Simulation summary

With SevenNet-l3i5 (machine-learned potential), we obtain for HfZrWNb₂N₅ in Imm2 a volume per atom of 11.3 Å³/atom.
Calculations on half-Heusler HfNiSi (at 16 gigapascals) with PET-OMat-S+D3(BJ) (machine-learned potential) yield a volume per atom of 14.4 Å³/atom.